{"compound": "MgCdTe2", "space_group": "P-4m2", "method": "r2SCAN-L", "mixing enthalpy with respect to F4̄3m CdTe and F4̄3m MgTe [meV atom⁻¹]": 1.402}
{"compound": "ordered Mg₀.₇₅Cd₀.₂₅Te", "space_group": "P4̄3m, cubic", "method": "LDA", "remark": "doubtful: it includes the strain energy of another functional's geometry", "mixing enthalpy with respect to F4̄3m CdTe and F4̄3m MgTe [meV atom⁻¹]": 2.015}
{"compound": "ordered Mg₀.₂₅Cd₀.₇₅Te", "space_group": "P4̄3m, cubic", "method": "HSE", "remark": "doubtful: it includes the strain energy of another functional's geometry", "mixing enthalpy with respect to F4̄3m CdTe and F4̄3m MgTe [meV atom⁻¹]": 1.246}